{"compound": "LaCo2Ga5", "space_group": "Immm", "system": "(010)-oriented surface, t_film = 13.7 Å", "method": "PBEsol", "density of states within about 0.2 eV of the Fermi energy [states/eV per atom]": 0.537}
{"compound": "ordered NiGe0.5Si0.5", "space_group": "P21/m", "system": "(001)-oriented surface, t_film = 5.7 Å", "method": "PBEsol", "surface energy per unit area [J m⁻²]": 1.60}
{"compound": "Hf2ZrN2", "space_group": "R3m", "system": "neutral vacant Hf site (site 1 of 2), 35-atom simulation cell", "method": "r2SCAN", "mean radial shift ⟨Δr⟩ of the defect's first neighbours (negative if inward) [angstrom]": 0.059, "largest displacement of a host atom [angstrom]": 0.091}
{"compound": "ScZrTe", "space_group": "P4/nmm", "system": "Hf replacing Sc, 1 of 8 replaced", "method": "PBEsol", "density of states within about 0.4 eV of the Fermi energy [states/eV per atom]": 0.703}
{"compound": "Co3Ga", "space_group": "Pm-3m", "method": "PBEsol", "volume [A^3/atom]": 11.0}
{"compound": "Hf2GaC", "space_group": "Cmcm", "method": "BEEF-vdW", "calculated band gap Eg [eV]": 0.00}
{"compound": "Zr2TiNbN4", "space_group": "P-6m2", "system": "(11-20)-oriented surface, t_film = 7.6 Å", "method": "r2SCAN", "density of states within about 0.2 eV of the Fermi energy [states/eV per atom]": 0.459}
{"compound": "ordered CoSeBr0.25Cl0.75", "space_group": "P1", "method": "rVV10", "remark": "doubtful: it relaxed to a cell whose proportions differ from the given one's by over 8%", "calculated band gap Eg [eV]": 0.49}
{"compound": "Li2SiO3", "space_group": "Cmc21", "system": "neutral O vacancy (4-fold site), 36-atom cell, from the pure elements", "method": "r2SCAN", "energy of formation [eV]": 6.14}
{"compound": "RuAgSn4", "space_group": "Fmmm", "system": "neutral Ag antisite on the Ru site, 24-atom simulation cell", "method": "revTPSS", "density of states within about 0.4 eV of the Fermi energy [states/eV per atom]": 0.355}
{"compound": "GeSb4Se4", "space_group": "P-3m1", "method": "HSE06", "remark": "doubtful: it includes the strain energy of another functional's geometry", "formation energy [eV atom⁻¹]": -0.16}
{"compound": "YAgTiS4", "space_group": "Imma", "method": "r2SCAN", "volume [A^3/atom]": 22.1}
{"compound": "TlCu2InCl6", "space_group": "R-3", "system": "Pb replacing In, 1 of 4 replaced", "method": "r2SCAN", "total spin moment per cell [Bohr magnetons]": 1, "maximum atom-resolved spin moment [Bohr magnetons]": 0.112}
{"compound": "BaSF", "space_group": "C2/m", "method": "r2SCAN", "formation energy [eV atom⁻¹]": -2.96}
{"compound": "Mg2Y2AgAu3", "space_group": "I4mm", "method": "r2SCAN", "volume [A^3/atom]": 20.6}
{"compound": "SrCo2Ga2", "space_group": "P4/nmm", "system": "(100)-oriented surface, t_film = 8.3 Å", "method": "PBEsol", "surface energy per unit area [J m⁻²]": 1.24}
{"compound": "RhPtSi", "space_group": "F-43m", "system": "Zn replacing Pt, 1 of 8 replaced", "method": "LDA", "density of states within about 0.4 eV of the Fermi energy [states/eV per atom]": 0.263}
{"compound": "PdSnS4", "space_group": "P2/m", "system": "two-dimensional structure, 2-layer", "method": "HSE06+D3", "calculated Eg^dir [eV]": 1.780}
{"compound": "VCr2AlB4", "space_group": "Pmmm", "system": "neutral O in an interstitial position, 32-atom simulation cell", "method": "LDA", "density of states within about 0.4 eV of the Fermi energy [states/eV per atom]": 0.368}
{"compound": "Ag5Cu", "space_group": "P-3m1", "method": "SevenNet-0 (machine-learned potential)", "G_VRH [GPa]": 17.81, "VRH Young's modulus [GPa]": 50.25, "C11 [GPa]": 124.0, "C12 [GPa]": 83.45, "C13 [GPa]": 76.17, "C33 [GPa]": 126.1}
{"compound": "dihafnium silicide", "space_group": "I4/mcm", "system": "Ni replacing Hf, 6.25% Ni doping", "method": "HSE06", "density of states within about 0.4 eV of the Fermi energy [states/eV per atom]": 0.440}
{"compound": "Tl2MnSnCl6", "space_group": "R-3", "system": "(11-20) surface, 3.7 Å film", "method": "HSE12", "remark": "not the ground state", "ionization potential (IP) [eV]": 6.51}
{"compound": "K2NbCl2Br4", "space_group": "C2/m", "system": "(001) surface, 11.8 Å film", "method": "PET-OMAD-S (machine-learned potential)", "surface energy per unit area [J m⁻²]": 0.06}
{"compound": "SnGe4Si", "space_group": "Cm", "method": "r2SCAN+D3(BJ)", "hole effective mass mh* harmonically averaged over directions [mₑ]": 0.061}